Calculated properties

Task: estimate the HSE06 ΔSCF on r2SCAN+rVV10 geometries result for a C atom (in C6H20AlN3; bonded to 3 H and N; C-N 1.49 Å; one of 4 alike) of reacted Al(NMe2)3 (turned into C6H20AlN3 (with H2 from the slab, on O)) on OH-terminated amorphous SiO$_2$ (4.1 OH nm⁻²) (θ = 0.69 nm⁻²) (remark: not checked against measurements; one small patch, and a learned potential made the glass; the surface is metastable, as it has a lower form; other products may be lower).
Answer: binding-energy shift of the C 1s photoelectron peak relative to C attached to 3 H and one N in gaseous tris(dimethylamino)alane 0.85 eV

Task: estimate the r2SCAN ΔSCF on r2SCAN+rVV10 geometries result for a C atom (in C5CrO5; bonded to O and Cr; one of 3 alike) of reacted Cr(CO)6 (split into C5CrO5 (on Ru) and CO (on Ru)) on Ru(0001) with one hcp-bound O atom per four top-layer Ru atoms (2×2 periodicity) (θ = 0.99 nm⁻²) (remark: not checked against measurements; other products may be lower).
Answer: ΔBE(C 1s) vs. C bonded to O and Cr in Cr(CO)$_6$(g), bare-surface work function added -2.58 eV, initial-state part of the C 1s shift (relative to C bonded to O and Cr in gaseous Cr(CO)6, after adding the adsorbate-free surface's work function) -0.08 eV and final-state (screening) part of the C 1s shift (relative to C bonded to O and Cr in gaseous Cr(CO)6, after adding the adsorbate-free surface's work function) -2.50 eV